- gaseous Te(NEtMe)2, name: bis(ethylmethylamido)tellurium: ωB97M-V without VV10//ωB97X-D3(BJ) (remark: not checked against measurements) static isotropic electronic polarizability α$_{iso}$ 19.8 Å3
- gaseous Sc(tBu)Cl2, name: (tert-butyl)dichloroscandium: ωB97M-V without VV10//ωB97X-D3(BJ) (remark: not checked against measurements) static isotropic electronic polarizability α$_{iso}$ 17.0 Å3
- gaseous NbCl5(NMe3), name: pentachloro(trimethylamine)niobium: ωB97M-V without VV10//ωB97X-D3(BJ) (remark: not checked against measurements) static isotropic electronic polarizability α$_{iso}$ 24.8 Å3